DFT results

Formula	Space group	Method	Result
Zr3Co2Cu3	P-62m, no. 189	DFT (r2SCAN)	bulk modulus 130 GPa
Ti6TaAl5	Cmmm, no. 65	DFT (r2SCAN)	bulk resistivity times mean free path along the axis where the product is largest 25.2 ×10⁻¹⁶ Ω m²
Cu3V(PO4)4	Pm, no. 6	DFT (r2SCAN)	Cu 3d contribution to N(EF) in states per eV per Cu atom 0.30; V 3d contribution to N(EF) in states per eV per V atom 0.012; P 3p contribution to N(EF) in states per eV per P atom 0.003; O 2p contribution to N(EF) in states per eV per O atom 0.040
Sr2InTaO6	I4/m, no. 87	DFT (r2SCAN)	energy separation between the two highest valence bands 0.00 eV